At the DFT (PBEsol) level, 6H-carborundum (space group P6₃mc, #186) (P63mc symmetry prior to optimization) shows an energy difference ΔE with respect to the P3m1 phase of -0.22 meV/atom.